First-principles data

Formula, Symmetry, System, Theory, Remark, Result
"OH/H-terminated Si(100)-(2×1) (one of each per dimer, all OH on the same side of the dimer row)", -, "C atom (in C12H33HfN4; bonded to 2 H, N and C; C-N 1.45 Å, C-C 1.53 Å; one of 3 alike) of reacted Hf(NEtMe)4 (turned into C12H33HfN4 (with H from the slab, on O)), adsorption density 0.42 nm⁻²", r²SCAN ΔSCF on r²SCAN+rVV10 geometries, not checked against measurements; other products may be lower, "C 1s binding energy shift relative to C bonded to 2 H, N and C in gas-phase Hf(NEtMe)4 -0.57 eV; initial-state part of the C 1s shift (relative to C bonded to 2 H, N and C in gaseous Hf(NEtMe)4) 0.30 eV; final-state (screening) part of the C 1s shift (relative to C bonded to 2 H, N and C in gaseous Hf(NEtMe)4) -0.87 eV"
β-Si3N4, P63/m, "C on N's site next to C on Si's site, charge -3, on the N site with 3 Si at 1.73 to 1.74 Å, atom: C with 1 C at 1.37 Å, 1 N at 1.46 Å and 1 Si at 1.97 Å, part of the defect", r²SCAN ΔSCF, such values missed their lab check, C 1s core-level binding energy shift relative to substitutional C on the Si site in charge state 0 -6.27 eV; initial-state contribution to the C 1s core-level shift relative to substitutional C on the Si site in charge state 0 -5.90 eV; final-state contribution to the C 1s core-level shift relative to C on the Si site in charge state 0 -0.37 eV
4H-carborundum, -, "complex formed by As incorporated on the Si sublattice and a missing C atom (As_Si–v_C), 4H polytype, charge +1, on the C site with 4 Si at 1.88 to 1.90 Å and the Si site with 4 C at 1.89 to 1.90 Å, atom: C with 3 Si at 1.86 to 1.88 Å and 1 As at 1.97 Å, 2.0 Å from the defect", PBEsol ΔSCF on r²SCAN geometries, such values missed their lab check, C 1s core-level shift relative to the same site in the perfect crystal 0.54 eV; C 1s core-level binding energy shift relative to the average over C sites in the perfect crystal 0.56 eV
clean (111) surface of iridium, -, "C atom (in C14H17Ru; bonded to 3 H and C; 3.3 Å above the adsorbate-free surface's top heavy atom) of reacted Ru(EtCp)2 (split into C14H17Ru (on Ir) and H (on Ir)), adsorption density 0.98 nm⁻²", PBEsol ΔSCF on r²SCAN+rVV10 geometries, not checked against measurements; other products may be lower, "core-level C 1s binding-energy shift (relative to C bonded to 3 H and C in gaseous Ru(EtCp)2, after adding the adsorbate-free surface's work function) -0.40 eV"
clean (110) surface of molybdenum, -, "C atom (bonded to H, N and C, and to Mo of the surface; one of 2 alike) of intact adsorbed 1,3-dimethylimidazol-2-ylidene, adsorption density 0.89 nm⁻²", PBEsol ΔSCF on r²SCAN+rVV10 geometries, not checked against measurements, "core-level C 1s binding-energy shift (relative to C bonded to H, C and N in gaseous IMe, after adding the adsorbate-free surface's work function) -0.94 eV"
"dried a-SiO2 with strained, exposed Si atoms and 1.4 free OH groups per nm²", -, "C atom (bonded to H, 2 C and Ru; one of 5 alike) of intact adsorbed (2,4-dimethylpentadienyl)(ethylcyclopentadienyl)ruthenium, adsorption density 0.69 nm⁻²", HSE06 ΔSCF on r²SCAN+rVV10 geometries, "not checked against measurements; one small patch, and a learned potential made the glass; the surface is metastable, as it has a lower form", "core-level C 1s binding-energy shift (relative to C bonded to H, 2 C and Ru in gaseous Ru(EtCp)(dmpd), 1.42, 1.43 and 2.20 Å from its heavy neighbours) 2.04 eV"
"Al2O3 (amorphous, 7.2 surface OH per nm²)", -, "C atom (in C3H7Cl2Si; bonded to 2 H and 2 C) of reacted Si(nPr)Cl3 (split into C3H7Cl2Si (on O) and Cl (with no bond to the surface)), adsorption density 0.90 nm⁻²", r²SCAN ΔSCF on r²SCAN+rVV10 geometries, "not checked against measurements; one small patch, and a learned potential made the glass; the surface is metastable, as it has a lower form; other products may be lower", core-level C 1s binding-energy shift (relative to C bonded to 2 H and 2 C in gaseous Si(nPr)Cl3) -0.95 eV; initial-state part of the C 1s shift (relative to C bonded to 2 H and 2 C in gaseous Si(nPr)Cl3) -0.26 eV; final-state (screening) part of the C 1s shift (relative to C bonded to 2 H and 2 C in gaseous Si(nPr)Cl3) -0.69 eV
clean a-InGaZnO4 slab, -, "C atom (in CH3; bonded to 3 H, and to 2 Zn of the surface) of the adsorbed product of the step AlMe2* → AlMe* + Me* (earlier: AlMe3 monomer dissociates at its bond to Me), adsorption density 0.86 nm⁻²", HSE06 ΔSCF on r²SCAN+rVV10 geometries, "not checked against measurements; one small patch, and a learned potential made the glass; the product may have lower forms", C 1s BE shift from the vapor-phase AlMe3 value for C with bonds to 3 H and Al 0.58 eV
clean (110) surface of NiAl, -, "C atom (bonded to 3 H and N; C-N 1.44 Å) of intact adsorbed Al(NMe2)3, adsorption density 1.08 nm⁻²", PBEsol ΔSCF on r²SCAN+rVV10 geometries, not checked against measurements; the hole is probably overscreened in this small cell, "core-level C 1s binding-energy shift (relative to C bonded to 3 H and N in gaseous Al(NMe2)3, after adding the adsorbate-free surface's work function) -1.21 eV"
clean (110) surface of RuAl, -, "C atom (in C4H10AlO; bonded to H, O and 2 C) of reacted AlMe2(OiPr) (split into C4H10AlO (on Al and Ru) and CH3 (on Ru)), adsorption density 1.00 nm⁻²", RPBE ΔSCF on r²SCAN+rVV10 geometries, not checked against measurements; other products may be lower, "core-level C 1s binding-energy shift (relative to C bonded to H, O and 2 C in gaseous AlMe2(OiPr), after adding the adsorbate-free surface's work function) -0.63 eV"
"HfO2 (amorphous, 6.7 surface OH per nm²)", -, "C atom (in CHO2; bonded to H and 2 O) of reacted HCOOH (split into CHO2 (on Hf) and H (on O)), adsorption density 0.84 nm⁻²", HSE06 ΔSCF on r²SCAN+rVV10 geometries, "not checked against measurements; one small patch, and a learned potential made the glass; other products may be lower; less sure, as electrons probably drifted into a level that the hole pulls down", ΔE_b(C 1s) relative to the C site with bonds to H and 2 O in an isolated HCOOH molecule -2.68 eV
clean CoSi2(111) surface with Si–Co–Si trilayer termination, -, "C atom (bonded to H and 2 C; one of 2 alike) of intact adsorbed thiophene, adsorption density 0.91 nm⁻²", r²SCAN ΔSCF on r²SCAN+rVV10 geometries, not checked against measurements, "core-level C 1s binding-energy shift (relative to C bonded to H and 2 C in gaseous thiophene, after adding the adsorbate-free surface's work function) -0.93 eV; initial-state part of the C 1s shift (relative to C bonded to H and 2 C in gaseous thiophene, after adding the adsorbate-free surface's work function) 1.65 eV; final-state (screening) part of the C 1s shift (relative to C bonded to H and 2 C in gaseous thiophene, after adding the adsorbate-free surface's work function) -2.58 eV"